Q: What does MACE-MPA-0 (machine-learned potential) give for a neutral Ti vacancy defect (Vac_Ti) in Ba2Ti2O5 (space group P4/mmm) (36-atom supercell, referenced to the pure elements)?
A: The energy of formation is 1.25 eV.

Task: estimate the rVV10 result for Hf-site Zr (Zr_Hf) (next to 3 Se and 3 Te) in Hf2SnSe4Te2 (space group P3m1) (1/8 substitution).
Answer: electronic density of states near the Fermi level (within about 0.4 eV) 0.288 states/eV per atom

Task: estimate the optPBE-vdW result for the MgYPd4Sn2 (10-10) surface (space group R-3m) (6.7 Å thick layer).
Answer: electronic density of states near the Fermi level (within about 0.2 eV) 0.535 states/eV per atom

Task: estimate the WC result for CdHgZn2Se4 (space group Pm) (remark: doubtful: it includes the strain energy of another functional's geometry).
Answer: ΔE_mix vs. Pmn21 HgZnSe2 and Pmn21 CdZnSe2 0.683 meV per atom

Task: estimate the DFT-HSE06 result for the MgPdGa (010) surface (space group Pnma) (4.2 Å thick layer) (remark: doubtful: it includes the strain energy of another functional's geometry).
Answer: surface energy σ 1.13 J/m2

Q: What does DFT-HSE06 give for a neutral Sr vacancy in SrCuSi3 (space group I4mm) (25-atom cell, from the pure elements) (remark: doubtful: it includes the strain energy of another functional's geometry)?
A: The energy of formation is 3.15 eV.

Q: What does r2SCANh give for In3Ga5As8 (space group Fmm2)?
A: The theoretical widest band gap in the vicinity of the Fermi level is 0.929 eV and the theoretical energy gap between occupied and unoccupied states is 0.929 eV.

Task: estimate the PET-OMAD-S+D3(BJ) (machine-learned potential) result for In-site Pb (Pb_In) (site 1 of 5) in In5Ga3Te2Se6 (space group P1) (1/10 substitution).
Answer: energy of substitution 1.06 eV